LAK on r2SCAN geometries gives an O atom (bonded to 2 Ga and 1 Zn; 3.16 Å from the defect) at an O vacancy (charge 0; the missing O was bonded to 2 In and 1 Ga; nearest metals In at 1.6 Å, Ga at 1.9 Å, In at 2.0 Å, Ga at 3.2 Å and Ga at 3.2 Å) in amorphous In-Ga-Zn oxide (In:Ga:Zn = 1:3:2) (remark: such values missed their lab check; a learned potential made the glass) a ¹⁷O NMR quadrupolar coupling parameter C_Q of 5.39 MHz.